Simulation summary

At the PBE level, the (010) surface of cerussite (PbCO3) [Pnma] (5.2 Å film) shows a VBM depth below vacuum of 6.59 eV.
At the PBE level, the (11-20) facet of R8 germanium (H-passivated thin film, t = 12.3 Å) shows a VBM depth below vacuum of 4.24 eV.